compound; symmetry; case; method; remark; top zone-centre optical mode [cm-1]
ScInSb2S6; R3m, No. 160; -1.5% biaxial strain parallel to (0001); rVV10; without LO-TO splitting; 323
Hf3PtSe8; P-3m1, No. 164; -; HSE06+D3(BJ); without LO-TO splitting; 250
zinc aluminum sulfide (ZnAl2S4); P-42m, No. 111; -; PBEsol; without LO-TO splitting; 472
AlB5Sb5As; Pm; -; PET-OMat-S (machine-learned potential); without LO-TO splitting; 598
Al2TeSe4; I4/m, No. 87; -; LDA; without LO-TO splitting; 408
HfTiN2S; I4mm; -; PET-OMAD-S (machine-learned potential); without LO-TO splitting; 660
AgCu2I4; P-42m, No. 111; -; PBEsol; without LO-TO splitting; 167
tetrachloroplumbane (PbCl4); C2/c, No. 15; at p = 4.5 GPa; rVV10; without LO-TO splitting; 327
Cd2C3; C2/m, No. 12; -; PBEsol; without LO-TO splitting; 1717
Be3ZnSeTe3; Pm, No. 6; -; PET-OMAD-S (machine-learned potential); without LO-TO splitting; 523
Ba2SrTe3; P-3m1, No. 164; -; r2SCAN; without LO-TO splitting; 141
RuCuZnSn; F-43m, No. 216; -; PBEsol; "doubtful: differences from other cells or methods may come from unequal k-meshes, smearings or other settings; without LO-TO splitting"; 195
Mg5Se4Te; R3m; -; r2SCAN; without LO-TO splitting; 332
ordered RbAl0.25Ga0.75Si0.5Ge0.5; Imm2, No. 44; +2.4% axial strain in the [001] direction; r2SCAN; without LO-TO splitting; 425
MgTa2Sn; P4/mmm; -; PET-MAD-S 1.6 (machine-learned potential); without LO-TO splitting; 313
ordered Mg0.2Hg0.8Se; I-4m2, No. 119; -; PBEsol; without LO-TO splitting; 280